When RbAg₂BiBr₆ (R3) is calculated with r2SCAN+rVV10 shifted to the HSE06 gap, the refractive index at long wavelengths is 2.08, the electronic permittivity is 4.33, the refractive index at 589 nm is 2.18, the birefringence at long wavelengths is 0.013, the birefringence at 589 nm is 0.019 and the Abbe number is 15. We ran r2SCAN meta-GGA on Sr₃NiRh₂O₉ (P3̄m1) and found that its mean spins with what they induce (Ni) is 1.84 μB and its mean spins with what they induce (Rh) is 2.07 μB.